First-principles data

TASK gives an O vacancy near the interface of amorphous HfO2 on amorphous Al2O3 (3.0 Å into the amorphous HfO2 from interface 1, at a site bonded to 3 Hf) (remark: one site in one model; a metastable level in HSE06; the same calculation in HSE06 missed its lab check) a transition level above valence band of amorphous HfO2 (+1/0) of 3.45 eV.

TASK predicts that substitutional W on an Hf site near the amorphous HfO₂/amorphous SiO₂ interface (7-coordinated site (all O) in amorphous HfO₂, 0.3 Å away from interface 2) (remark: one site in one model; not converged with the cell's size; the same calculation in HSE06 missed its lab check) has a transition level above valence band of amorphous HfO2 (+2/+1) of 2.18 eV and a transition level above valence band of amorphous HfO2 (+1/0) of 2.80 eV.